r2SCAN meta-GGA run on SnHfSc (space group P6_3/mmc, #194) finished: net magnetic moment μ = 0.2 μ_B/atom